According to r2SCAN+U+rVV10, the (01-12) facet of 3R-CuFeO2 has an E_vac − E_VBM of 5.43 eV.